m-ZrO2 by LDA => formation energy -3.9 eV atom⁻¹; vs expt.: formation enthalpy = -263.04 kcal/mol (α, monoclinic, single crystal, 298.15 K)
Cu3NbTe2S2 [#35] by rSCAN (remark: doubtful: it includes the strain energy of another functional's geometry) => formation energy -0.6 eV atom⁻¹
HfMoS4 [#187] by rev-vdW-DF2 => formation energy -1.3 eV atom⁻¹
TaTi2PtSi4 [#47] by PET-OMat-S (machine-learned potential) => formation energy -0.4 eV atom⁻¹
HfSSe [C2/m] by r2SCAN+D3(BJ) => formation energy -1.7 eV atom⁻¹
Ba2PbTi3O9 [#164] by MACE-MPA-0+D3(BJ) (machine-learned potential) => formation energy -3.0 eV atom⁻¹
beta-NiZn [Pm-3m] by SevenNet-l3i5 (machine-learned potential) => formation energy -0.3 eV atom⁻¹
GeBi2Sb2Se7 [#156] by rVV10 => formation energy -0.3 eV atom⁻¹
EuMg2Bi2 [P-3m1] by PBEsol => formation energy -0.6 eV atom⁻¹
HfTi2SiO8 [#6] by PBEsol => formation energy -3.1 eV atom⁻¹
Hf6FeTeS [P-6] by LDA (remark: doubtful: it includes the strain energy of another functional's geometry) => formation energy -0.7 eV atom⁻¹
CuPbO2, isolated sheet by PBE => formation energy -0.7 eV atom⁻¹
ZnSnSe2 [#99] by rev-vdW-DF2 => formation energy -0.2 eV atom⁻¹
Ta2WTiSi4 [#25] by PBE => formation energy -0.3 eV atom⁻¹
AuScO3 [#15] by SCAN (remark: doubtful: it includes the strain energy of another functional's geometry) => formation energy -2.0 eV atom⁻¹
SnPb5C4Ge2 [#156] by optB86b-vdW => formation energy 1.0 eV atom⁻¹
YAl2N3 [#11] by r2SCAN+SOC => formation energy -1.4 eV atom⁻¹
Sr2MnFeO6 [P4/mmm] by r2SCAN+rVV10 (remark: doubtful: it includes the strain energy of another functional's geometry) => formation energy -2.5 eV atom⁻¹
ordered W0.5Mo0.5N [#156] by PET-OMAD-S (machine-learned potential) => formation energy -0.5 eV atom⁻¹
ordered YSc0.5In0.5N2 [#8] by PW91 (remark: doubtful: it includes the strain energy of another functional's geometry) => formation energy -1.3 eV atom⁻¹
Cr2WAlN4 [#156] by PBE (remark: doubtful: it includes the strain energy of another functional's geometry) => formation energy -0.5 eV atom⁻¹
TiVWGe6 [P2] by RPBE => formation energy -0.1 eV atom⁻¹
Cs2NaAuCl6 [#139] by PBEsol (remark: doubtful: it includes the strain energy of another functional's geometry) => formation energy -1.3 eV atom⁻¹
ordered Hf0.5Zr0.25Ti0.25S2 [#82] by PBE (remark: doubtful: it includes the strain energy of another functional's geometry) => formation energy -1.2 eV atom⁻¹